compound & case & theory & remark & Gibbs free energy barrier at 25 °C (largest rise from the reactants or any preceding minimum) [kJ/mol] & log10 of the per-bond transition state theory rate in s⁻¹ at 25 °C with 1 M preformed etchant complex \\
\hline
reaction of Si(OSiH$_3$)(OH)F–OSiH$_3$ (model compound for SiO$_2$) with H$_3$PO$_4$ and the H$_3$O⁺ ion that cleaves the Si–O linkage in water & 3 extra explicit H2O, [preassociated etchant] = 1 M, associative mechanism & PBE0-D3(BJ)/SMD//B3LYP-D4 & this method missed its lab check & 67.8 & 0.9 \\
rupture of the Si–N linkage of Si(CH$_2$SiH$_3$)(OH)$_2$-NHSiH$_3$ (a molecular model of SiCN) on attack by HF together with HCl in water & 3 extra explicit H2O, [preassociated etchant] = 1 M, associative mechanism & r2SCAN-D4/SMD//B3LYP-D4 & this method missed its lab check; ωB97M-V's Si-N barriers are far below those from measured etch rates & 25.4 & 8.4 \\